Calculated properties

r2SCAN gives a phosphorus interstitial defect in Ni3Al in Pm-3m (most stable site, P next to 6 Ni, P taken from P2 gas) (remark: not checked against measurements; run without spin, though r2SCAN would give the crystal moments) a solution energy without ZPE correction of -0.54 eV and an E_sol (with ZPE) of -0.47 eV.
HSE06 ΔSCF on r2SCAN+rVV10 geometries predicts that a Si atom (in SiH2; bonded to 2 H, and to 2 O of the surface) of reacted SiH2I2 (split into SiH2 (on O) and 2 × I (on Zn)) on hydroxylated wurtzite ZnO(0001) surface with 5.6 OH per nm² in bridge sites (coverage 0.92 per nm²) (remark: its lab check passed, but had no case like this; the slab has an unscreened polarization field; the slab's own field lowers the top's lines by roughly 0.2 eV against the substrate's; other products may be lower) has a BE(Si 2p3/2) relative to E_vac of the surface prior to adsorption (single-line experimental calibration) of 104.69 eV.
HSE06-D3(BJ)//r2SCAN+rVV10 with a ωB97M-V cluster correction predicts that the etch step (*Ge)2GeCl2 + HCl(g) → (*Ge)GeCl3 + *GeH (HCl breaking the Ge-Ge back bond; once the site has reacted with 1 HCl) on Cl-terminated Si0.5Ge0.5(100)-(2×1) with one Cl per dimer atom (at the Ge that starts bonded to Cl at 2.17, Cl at 2.18, Ge at 2.45 and Ge at 2.46 Å, whose 2.46 Å bond breaks, 1.22 nm² cell) (remark: r2SCAN+rVV10 missed its lab check on barriers; includes the strain of a crowded layer; one random arrangement of the alloy) has an Ea (from the adsorbed state) of 2.05 eV, a ΔETS vs. isolated reactants of 1.87 eV, a ΔE‡_rev of 2.03 eV and a ΔE‡_overall (maximum of Ej − Ei with state j after state i) of 2.05 eV.
HISS gives an N vacancy near the interface of Al0.5Ga0.5N strained in-plane to the GaN(0001) lattice (6.1 Å into the GaN from interface 2, the N face, (000-1), of GaN against Al0.5Ga0.5N, at a site bonded to 4 Ga) (remark: one site in one model; shallow levels aren't counted) a lowest-energy charge state with the Fermi level at the GaN valence band edge of 3 e and a stable defect charge state at EF = EC of GaN of -1 e.
a mean-field microkinetic model on RPBE//rev-vdW-DF2 (worse than guessing on published processes) gives thermal ALD of Mo5Si3 from the heteroleptic molybdenum precursor Mo((CH3)3CN)2(N(CH3)2)2 and the co-reactant SiH2I2 on Si-terminated Mo5Si3(110) (doses: 10 Pa for 2 s then 100 Pa for 10 s, with 5 s purges) (remark: this model missed its lab check; growth from the precursor alone may be false; the model has no sink for the precursor's carbon, so any that stays limits growth; some by-products' volatility is assumed; saturation is unsure, as dense layers rebuild the surface; no growth of Mo5Si3; that may be false, as this functional puts deposition too far uphill) a net Mo deposition per ALD cycle at 400 °C of 0.00 atoms/nm² and a net Si deposition per ALD cycle at 400 °C of 0.00 atoms/nm².
rev-vdW-DF2//r2SCAN+rVV10 predicts that the reaction O-SiH2(NEt2)* + H2O2 → O-SiH2(OOH)* + HNEt2 (co-reactant's ligand exchange; following O-H* + SiH2(NEt2)2 → O-SiH2(NEt2)* + HNEt2; the grafted Si is bonded to one O of the surface) on hydroxylated α-cristobalite SiO2(101) (single silanols, 4.9 OH/nm²) (1.63 nm² cell) (remark: r2SCAN+rVV10 missed its lab check on barriers; other bonds change too) has an activation energy Ea measured from the adsorbed state of 0.34 eV, a ΔETS (vs. separated reactants) of -0.24 eV, a reverse barrier height measured from the adsorbed product state of 0.80 eV and an overall Ea (max. rise from any state to a later state, incl. desorption) of 0.82 eV.
DD-RSH-CAM gives a gadolinium substitutional on strontium in orthorhombic SrBi2Ta2O9 in Cmc2_1 (remark: a further charge may be stable; this method missed its lab check) a highest thermodynamically stable charge state of 1 e and a minimum stable charge state of 0.00 e.
r2SCAN predicts that N on O's site next to Na on Mg's site in MgO in Fm-3m (in its lowest form at each charge) (remark: one charge would lose its carrier to a band; not checked against measurements) has a trap level Et − Ev (3+/0) of -0.18 eV, a rate of change with pressure of ET − EV for the (+3/0) level of -36 meV/GPa and a pressure coefficient of the depth of the (+3/0) charge transition level below the conduction band edge of 97 meV/GPa.
r2SCAN on r2SCAN+rVV10 geometries gives a Cl atom (bonded to Hf of the surface) of reacted Cl2 (split into Cl (on Hf) and Cl (on O)) on clean monoclinic HfO2(001) slab (coverage 0.95 per nm²) (remark: the surface is metastable, as it has a lower form; other products may be lower) a ground-state Bader charge of Cl of -0.67 e, a net Bader charge of the core-ionized chlorine atom, core-hole charge included of 0.07 e and an increase in the adsorbate's Bader electron population with the core hole (an overestimate of the charge transfer) of 0.26.
PBEsol on r2SCAN geometries gives the recoil ejection of Al from the surface of surface obtained by adding 1.2 O atoms per nm² to bare Al(111) (kick along the outward normal to the Al atom, which has 9 Al-Al and 1 Al-O bonds to the surface and lies 0.76 Å below the highest atom, 0.83 nm² cell at 0 K) (remark: the same calculation in r2SCAN missed its lab check on differences between elements' cohesive energies) a single-point removal energy of neutral Al with no geometry optimization of 5.10 eV.
r2SCAN+rVV10 predicts that one Ne atom in non-crystalline ZrSiO4 (at one cell's lowest site, centred 2.82 Å from the nearest atom of the undisturbed glass, closest contact Ne to O 2.83 Å) (remark: not checked against measurements; a learned potential made the glass) has a ΔE_sol (free gas → dissolved state, negative if exothermic) of -0.16 eV and a zero-point vibrational energy (ZPVE) correction to the solution energy of 0.01 eV.
ωB97M-V/SMD//B3LYP-D4 predicts that Si(SiH3)(OH)2-H + H3O⁺ (aq), acid hydrolysis of the Si-H bond (Si cluster) (3 further explicit waters, etchant at 1 mol/L, direct path with no adduct) (remark: this method missed its lab check; the change with temperature is unreliable; probably too high, as the hydronium must stay beside the bond) has a free energy of activation ΔG_act (80 °C, max. rise from reactants or any prior minimum) of 124.3 kJ/mol, a base-10 logarithm of the per-bond Eyring rate in s⁻¹ at 80 °C and an etchant concentration of 1 mol L⁻¹ of -5.5, a free energy of activation ΔG_act (160 °C, max. rise from reactants or any prior minimum) of 139.5 kJ/mol and a base-10 logarithm of the per-bond Eyring rate in s⁻¹ at 160 °C and an etchant concentration of 1 mol L⁻¹ of -3.9.
HSE06-D3(BJ)//r2SCAN+rVV10 predicts that the reaction Ge-H* + SiH3(NiPr2) → Ge-NiPr2* + SiH4 (ligand's swap with surface hydrogen) on H-covered Ge(100)-(2×1) at 1 ML (one H per dimer atom) (1.28 nm² cell) (remark: not checked against measurements) has an Ea from the adsorbed state of 1.70 eV, an energy of the transition state above the separated reactants of 1.09 eV, a reverse reaction barrier relative to the adsorbed product state of 1.03 eV and an effective energy barrier including the desorption step (largest climb from any state to any later state) of 1.70 eV.
LAK on r2SCAN geometries gives a Zn atom (bonded to 4 O; 3.89 Å from the defect) at interstitial H (charge -1; as a hydroxyl; nearest metals In at 2.6 Å, In at 2.7 Å, In at 2.7 Å, In at 2.8 Å and In at 2.9 Å) in a-In–Ga–Zn–O with cation ratio In:Ga:Zn = 2:3:1 (remark: such values missed their lab check; a learned potential made the glass; it may ionize in a larger cell; metals trap two of the electrons, and in HSE06 such forms are almost never as stable as charge +1; includes a lasting rearrangement of the glass) a C_Q (e²qQ/h) of ⁶⁷Zn of -19.7 MHz.
rev-vdW-DF2 predicts that Al(CH2CHCH2)I2 adsorbed on Al-terminated Ni2Al3(10-11) has a shortest bond from adsorbate Al to surface Al of 2.55 Å, a shortest C-Al distance (adsorbate C, surface Al) of 2.02 Å, a shortest I-Al distance (adsorbate I, surface Al) of 2.78 Å, an intra-adsorbate C–C bond length of 1.54 Å, an Al-C bond length of the adsorbed species of 1.99 Å and a longest Al-I bond length in the adsorbate of 2.87 Å.
HISS gives a vacancy of Ca in CaF2 in Fm-3m (net spin 1 μB at charge +1 and 0 μB at charge 0) (remark: one vibration describes it poorly; from an extrapolated curve; such values missed their lab check) a Huang-Rhys parameter for charge state +1, from the relaxed geometry of charge state 0 of 48.